| Formula | Case | Functional | Shortest Si-Mo distance [Å] | Bader charge of the Si solute [e] | Expansion normal to the boundary, relative to the clean one [Å] |
|---|---|---|---|---|---|
| Si at the Σ13 (510)[001] symmetric tilt grain boundary in bcc Mo | interstitial, 3.95 solute atoms per nm² | r2SCAN | 2.50 | -0.58 | 0.38 |